r2SCAN+rVV10 predicts that Al2Se2S [Imm2] has a phonon cutoff frequency of 545 cm-1, a frequency of the highest longitudinal optical (LO) mode at the Γ point of 545 cm-1, a first moment of the normalized phonon density of states of 236 cm-1, a ΘD from the first moment of the phonon DOS of 454 K, a maximum phonon gap width Δω_max of 81 cm-1 and a zero-point energy (ZPE) of 44.0 meV per atom.
r2SCAN meta-GGA gives Ba2CuGaS4 [P2_1/m] a Ba-projected ⟨ωph⟩ of 84 cm-1, a Cu-projected ⟨ωph⟩ of 102 cm-1, a Ga-projected ⟨ωph⟩ of 180 cm-1 and a S-projected ⟨ωph⟩ of 213 cm-1.
r2SCAN meta-GGA predicts that Ba2PuN3 [Cmcm] has an E_f of -1.0 eV per atom.
r2SCAN+rVV10 predicts that low-temperature germanium disulphide [Fdd2] (calculated at 600 K) has a phonon thermal conductivity of 0.55 W/(m·K), a monoisotopic lattice thermal conductivity of 0.55 W/(m·K), a phonon thermal conductivity for a grain size of 100 nm of 0.52 W/(m·K), a lattice heat diffusivity of 0.35 mm²/s, an isochoric heat capacity per unit volume of 1.58 MJ/(m³ K) and a Cv-weighted anharmonic phonon linewidth as % of frequency of 6.4.
r2SCAN and r2SCAN+rVV10 predicts that MgSnAsP [Cc] has an index of refraction (polarization at polar angle 87° from z, azimuth 0° from x) of 2.931, a refractive index for light polarized along the b axis of 2.935 and an index of refraction (polarization at polar angle 3° from z, azimuth 180° from x) of 3.044.
r2SCAN+rVV10 gives WMoS4 [Cmm2] a slope of ω(P) for the highest-energy phonon of 1.8 cm-1/GPa, a mode Grüneisen parameter of the highest-frequency phonon of 0.14, a min. Grüneisen γ (modes ≥ 50 cm-1) of -0.1 and a K of 37 GPa.
r2SCAN+U gives Ni2GaO4 [Fd-3m] a slope of ω(P) for the highest-energy phonon of 5.2 cm-1/GPa, a mode Grüneisen parameter of the highest-frequency phonon of 1.53, a min. Grüneisen γ (modes ≥ 50 cm-1) of -0.44 and a K of 203 GPa.
r2SCAN + spin-orbit coupling gives holes in YPdAs [Pnma] (remark: The undoped crystal's own electrons and holes change the coefficient by 10 μV/K or more up to 10¹⁹ per cm³ at 300 K, up to 10²⁰ at 600 K and up to 10²⁰ at 900 K, and the second set's often at heavier doping and lower temperature too. Those values, of which some even have their sign reversed, hang on the gap, and on giving electrons and holes the same relaxation time. r2SCAN can close a real gap. HSE06 gives these bands a gap of 0.02 eV) an absolute Seebeck coefficient S(T = 300 K) at doping level N = 1e+18 cm⁻³ of 16 μV/K, an absolute Seebeck coefficient S(T = 300 K) at doping level N = 1e+19 cm⁻³ of 76 μV/K and an absolute Seebeck coefficient S(T = 300 K) at doping level N = 1e+20 cm⁻³ of 55 μV/K.
r2SCAN+rVV10 predicts that InPSe3S [P1] (calculated at 300 K) has a median phonon MFP for thermal transport of 42 nm, a median speed of heat-carrying phonons of 1.7 km/s and a median lifetime of the phonons responsible for heat conduction of 22 ps.
r2SCAN meta-GGA gives Ba2Nb2O7 [C2/m] a Fröhlich α (electrons) of 2.72, a polaron binding energy for electrons of 138 meV, a m*_pol (electron) of 1.0 m_e, a Fröhlich electron-phonon coupling parameter for holes of 6.36 and an average longitudinal optical (LO) phonon energy of 49 meV.
PBEsol+U predicts that Mg7NiO8 [P4/mmm] has a strongest infrared line wavenumber of 389 cm-1, an infrared intensity IIR of the strongest IR-active phonon of 5434 km/mol, a ΣI_IR of 9436 km/mol and a maximum polar LO phonon wavenumber of 681 cm-1.
r2SCAN + spin-orbit coupling gives electrons in MgCdSi2P4 [I-4] a maximum power factor divided by relaxation time at 300 K with a Seebeck coefficient magnitude of at least 100 μV/K of 2.7 ×10¹⁰ W/(m K² s) and a maximum power factor divided by relaxation time at 600 K with a Seebeck coefficient magnitude of at least 100 μV/K of 22 ×10¹⁰ W/(m K² s).
r2SCAN+rVV10 predicts that 2H-stannic sulfide (calculated at 600 K) has a phonon thermal conductivity of 5.4 W/(m·K), a monoisotopic lattice thermal conductivity of 5.5 W/(m·K), a phonon thermal conductivity for a grain size of 100 nm of 3.8 W/(m·K), a lattice heat diffusivity of 3.1 mm²/s, an isochoric heat capacity per unit volume of 1.75 MJ/(m³ K) and a Cv-weighted anharmonic phonon linewidth as % of frequency of 4.1.
r2SCAN meta-GGA predicts that ScGaO3 [P63/mmc] has a static εr of 23.
r2SCAN+rVV10 gives Ba5SeS4 [Immm] (calculated at 300 K) a phonon thermal conductivity of 5.3 W/(m·K), a monoisotopic lattice thermal conductivity of 5.3 W/(m·K), a phonon thermal conductivity for a grain size of 100 nm of 2.8 W/(m·K), a lattice heat diffusivity of 4.4 mm²/s, an isochoric heat capacity per unit volume of 1.20 MJ/(m³ K) and a Cv-weighted anharmonic phonon linewidth as % of frequency of 2.3.
r2SCAN+rVV10 gives BiIrF8 [P2_1/m] (remark: has imaginary modes) a most imaginary phonon frequency of -19 cm-1, a phonon cutoff frequency of 695 cm-1 and a frequency of the highest longitudinal optical (LO) mode at the Γ point of 692 cm-1.